Within r2SCAN+rVV10, U(OH)₃Cl (R3m) is found to have a maximum local moment m_max of 1.71 μ_B, a volume magnetization μ_0M of 0.25 T and a ferromagnetic stabilization energy relative to the lowest competing magnetic order of 4 meV per magnetic atom.

Y₂SnS₄ (Fd3̄m) was studied in r²SCAN, where its calculated direct band gap equals 1.71 eV.